DFT-PBEsol run on RhAl₃ (P6₃/mmc, hexagonal) finished: elastic modulus C33 = 313.1 GPa, elastic modulus C44 = 53.04 GPa, ν_VRH = 0.327, longitudinal acoustic velocity (polycrystalline average) = 6.596 km s⁻¹, polycrystalline shear wave velocity = 3.345 km s⁻¹, elastic Debye temperature θD = 451.4 K
DFT-PBEsol run on NaMgAsO₄ (I-4, tetragonal) finished: elastic modulus C33 = 51.97 GPa, elastic modulus C44 = 20.20 GPa, ν_VRH = 0.324, longitudinal acoustic velocity (polycrystalline average) = 4.900 km s⁻¹, polycrystalline shear wave velocity = 2.500 km s⁻¹, elastic Debye temperature θD = 336.1 K
DFT-PBEsol run on AgCd₂BO₄ (I-42m, tetragonal) finished: elastic modulus C33 = 146.3 GPa, elastic modulus C44 = 33.06 GPa, ν_VRH = 0.416, longitudinal acoustic velocity (polycrystalline average) = 4.950 km s⁻¹, polycrystalline shear wave velocity = 1.877 km s⁻¹, elastic Debye temperature θD = 274.5 K
hybrid DFT (HSE06) run on NbRu₅Si₄ (P4/mmm, tetragonal) finished: elastic modulus C33 = 472.4 GPa, elastic modulus C44 = 53.29 GPa, ν_VRH = 0.358, longitudinal acoustic velocity (polycrystalline average) = 6.624 km s⁻¹, polycrystalline shear wave velocity = 3.112 km s⁻¹, elastic Debye temperature θD = 445.6 K
DFT-PBEsol run on TaTi₅C₄Si₂ (P3m1, trigonal) finished: elastic modulus C33 = 379.8 GPa, elastic modulus C44 = 171.1 GPa, ν_VRH = 0.215, longitudinal acoustic velocity (polycrystalline average) = 8.114 km s⁻¹, polycrystalline shear wave velocity = 4.889 km s⁻¹, elastic Debye temperature θD = 705.7 K
DFT-PBEsol run on Nb₂WC₂ (R3m, rhombohedral) finished: elastic modulus C33 = 486.0 GPa, elastic modulus C44 = 147.5 GPa, Drude ħω_p (rms average over x, y and z) = 5.900 eV, intraband plasma energy for polarisation parallel to the basal plane = 5.497 eV, c-axis Drude plasma frequency = 6.634 eV, ρ × λ (directional average) = 8.376 10⁻¹⁶ Ω m²
GAM run on Mg₂SiTe₄ (I-42m, tetragonal) finished: elastic modulus C33 = 30.50 GPa, elastic modulus C44 = 16.09 GPa, ν_VRH = 0.289, longitudinal acoustic velocity (polycrystalline average) = 3.117 km s⁻¹, polycrystalline shear wave velocity = 1.697 km s⁻¹, elastic Debye temperature θD = 169.8 K
DFT-PBEsol run on SrLaZn₂Ga₂ (P-3m1, trigonal) finished: elastic modulus C33 = 58.94 GPa, elastic modulus C44 = 27.81 GPa, Drude ħω_p (rms average over x, y and z) = 3.437 eV, intraband plasma energy for polarisation parallel to the basal plane = 3.563 eV, c-axis Drude plasma frequency = 3.169 eV, ρ × λ (directional average) = 21.00 10⁻¹⁶ Ω m²
DFT-PBEsol run on W4CuGa (I422) finished: elastic modulus C33 = 380.9 GPa, elastic modulus C44 = 100.3 GPa, ν_VRH = 0.356, longitudinal acoustic velocity (polycrystalline average) = 4.824 km s⁻¹, polycrystalline shear wave velocity = 2.281 km s⁻¹, elastic Debye temperature θD = 312.4 K
rVV10 run on HfZr₃STe₇ (P3m1, trigonal) finished: elastic modulus C33 = 38.02 GPa, elastic modulus C44 = 12.82 GPa, ν_VRH = 0.242
DFT-PBEsol run on Hf₂V₃Ni (R-3m, rhombohedral) finished: elastic modulus C33 = 287.0 GPa, elastic modulus C44 = 76.61 GPa, ν_VRH = 0.322, longitudinal acoustic velocity (polycrystalline average) = 5.033 km s⁻¹, polycrystalline shear wave velocity = 2.577 km s⁻¹, elastic Debye temperature θD = 347.3 K
hybrid DFT (HSE06) run on Pt₂AgZn (P4/mmm, tetragonal) finished: elastic modulus C33 = 196.2 GPa, elastic modulus C44 = 75.45 GPa, ν_VRH = 0.354, longitudinal acoustic velocity (polycrystalline average) = 3.989 km s⁻¹, polycrystalline shear wave velocity = 1.897 km s⁻¹, elastic Debye temperature θD = 256.3 K
DFT (LDA) run on Ge₂As₂S₅ (P-3m1, trigonal) finished: elastic modulus C33 = 57.58 GPa, elastic modulus C44 = 37.06 GPa, ν_VRH = 0.209
DFT (LDA) run on Ba2In2O5 (P4/mmm) finished: elastic modulus C33 = 137.7 GPa, elastic modulus C44 = 38.74 GPa, ν_VRH = 0.366
DFT-PBEsol run on Ca2La4Pb2ON (I4/mmm) finished: elastic modulus C33 = 105.5 GPa, elastic modulus C44 = 47.02 GPa, ν_VRH = 0.251, longitudinal acoustic velocity (polycrystalline average) = 4.113 km s⁻¹, polycrystalline shear wave velocity = 2.371 km s⁻¹, elastic Debye temperature θD = 269.0 K
DFT-PBEsol run on LuSc₃B₈ (P6/mmm, hexagonal) finished: elastic modulus C33 = 377.8 GPa, elastic modulus C44 = 191.9 GPa, mixing enthalpy with respect to P6/mmm ScB₂ and P6/mmm LuB₂ = 6.075 meV atom⁻¹, ν_VRH = 0.123, longitudinal acoustic velocity (polycrystalline average) = 9.202 km s⁻¹, polycrystalline shear wave velocity = 6.031 km s⁻¹
DFT-PBEsol run on MgV₄GaC₂ (P-6m2, hexagonal) finished: elastic modulus C33 = 263.1 GPa, elastic modulus C44 = 99.39 GPa, ν_VRH = 0.210, longitudinal acoustic velocity (polycrystalline average) = 7.388 km s⁻¹, polycrystalline shear wave velocity = 4.478 km s⁻¹, elastic Debye temperature θD = 638.6 K
DFT-PBEsol run on La₂GaSe (R-3m, rhombohedral) finished: elastic modulus C33 = 90.58 GPa, elastic modulus C44 = 51.29 GPa, Drude ħω_p (rms average over x, y and z) = 2.932 eV, intraband plasma energy for polarisation parallel to the basal plane = 3.230 eV, c-axis Drude plasma frequency = 2.221 eV, ρ × λ (directional average) = 23.10 10⁻¹⁶ Ω m²
DFT (r2SCAN) run on Rb2NaIrCl6 (I4/m) finished: elastic modulus C33 = 40.82 GPa, elastic modulus C44 = 4.78 GPa, ν_VRH = 0.345, longitudinal acoustic velocity (polycrystalline average) = 3.158 km s⁻¹, polycrystalline shear wave velocity = 1.535 km s⁻¹, elastic Debye temperature θD = 173.1 K
hybrid DFT (HSE06) run on W3B2 (P4/mbm) finished: elastic modulus C33 = 578.8 GPa, elastic modulus C44 = 237.1 GPa, ν_VRH = 0.262, longitudinal acoustic velocity (polycrystalline average) = 6.149 km s⁻¹, polycrystalline shear wave velocity = 3.491 km s⁻¹, elastic Debye temperature θD = 513.4 K
DFT-PBEsol run on La₂CdCuSi₂ (P-6m2, hexagonal) finished: elastic modulus C33 = 81.72 GPa, elastic modulus C44 = 41.56 GPa, Drude ħω_p (rms average over x, y and z) = 2.543 eV, intraband plasma energy for polarisation parallel to the basal plane = 2.736 eV, ρ × λ (directional average) = 18.80 10⁻¹⁶ Ω m², bulk resistivity × MFP, basal plane = 17.84 10⁻¹⁶ Ω m²
DFT-PBEsol run on Pt₃Pd₂ (P-3m1, trigonal) finished: elastic modulus C33 = 362.4 GPa, elastic modulus C44 = 43.01 GPa, ν_VRH = 0.379, longitudinal acoustic velocity (polycrystalline average) = 4.388 km s⁻¹, polycrystalline shear wave velocity = 1.935 km s⁻¹, elastic Debye temperature θD = 264.7 K
DFT-PBEsol run on ordered Mo₀.₃₇₅W₀.₆₂₅ (I-4m2, tetragonal) finished: elastic modulus C33 = 537.3 GPa, elastic modulus C44 = 136.2 GPa, ν_VRH = 0.293, longitudinal acoustic velocity (polycrystalline average) = 5.599 km s⁻¹, polycrystalline shear wave velocity = 3.027 km s⁻¹, elastic Debye temperature θD = 402.9 K
hybrid DFT (HSE06) run on LaCu₂In₃ (P6/mmm, hexagonal) finished: elastic modulus C33 = 122.8 GPa, elastic modulus C44 = 50.50 GPa, ν_VRH = 0.265, longitudinal acoustic velocity (polycrystalline average) = 4.032 km s⁻¹, polycrystalline shear wave velocity = 2.282 km s⁻¹, elastic Debye temperature θD = 271.1 K
DFT (r2SCAN) run on CdSnP₂ chalcopyrite finished: elastic modulus C33 = 90.78 GPa, elastic modulus C44 = 43.37 GPa, ν_VRH = 0.290, longitudinal acoustic velocity (polycrystalline average) = 4.750 km s⁻¹, polycrystalline shear wave velocity = 2.582 km s⁻¹, elastic Debye temperature θD = 291.2 K [experimental value: Debye temperature 264 K (chalcopyrite)]
DFT-PBEsol run on Mg2YAs2 (P-3m1) finished: elastic modulus C33 = 109.5 GPa, elastic modulus C44 = 53.98 GPa, ν_VRH = 0.262, longitudinal acoustic velocity (polycrystalline average) = 5.250 km s⁻¹, polycrystalline shear wave velocity = 2.982 km s⁻¹, elastic Debye temperature θD = 353.2 K
hybrid DFT (HSE06) run on Ba₂IrZnN (P4/mmm, tetragonal) finished: elastic modulus C33 = 313.8 GPa, elastic modulus C44 = 23.46 GPa, ν_VRH = 0.280, longitudinal acoustic velocity (polycrystalline average) = 3.820 km s⁻¹, polycrystalline shear wave velocity = 2.111 km s⁻¹, elastic Debye temperature θD = 238.3 K
HSEsol run on Li₂CuPS₄ (I-4, tetragonal) finished: elastic modulus C33 = 63.82 GPa, elastic modulus C44 = 32.28 GPa, ω_max(Γ) of the simulation cell = 546.8 cm⁻¹, ν_VRH = 0.314, longitudinal acoustic velocity (polycrystalline average) = 5.334 km s⁻¹, polycrystalline shear wave velocity = 2.779 km s⁻¹
DFT-PBEsol run on Ti₂WCu₆ (P6/mmm, hexagonal) finished: elastic modulus C33 = 344.9 GPa, elastic modulus C44 = 55.49 GPa, ν_VRH = 0.296, longitudinal acoustic velocity (polycrystalline average) = 5.518 km s⁻¹, polycrystalline shear wave velocity = 2.968 km s⁻¹, elastic Debye temperature θD = 423.0 K
DFT-PBEsol run on Al₇P₂Sb₅ (R3m, rhombohedral) finished: elastic modulus C33 = 118.7 GPa, elastic modulus C44 = 27.85 GPa, ν_VRH = 0.274, Vickers hardness predicted by an empirical model = 4.805 GPa, longitudinal acoustic velocity (polycrystalline average) = 5.153 km s⁻¹, polycrystalline shear wave velocity = 2.877 km s⁻¹
r²SCAN+rVV10 run on TaSn2S2Se4 (P3m1) finished: elastic modulus C33 = 33.71 GPa, elastic modulus C44 = 9.90 GPa, ν_VRH = 0.243
hybrid DFT (HSE06) run on TaZn₃ (P4/mmm, tetragonal) finished: elastic modulus C33 = 136.2 GPa, elastic modulus C44 = 103.2 GPa, ν_VRH = 0.266, longitudinal acoustic velocity (polycrystalline average) = 4.468 km s⁻¹, polycrystalline shear wave velocity = 2.522 km s⁻¹, elastic Debye temperature θD = 337.2 K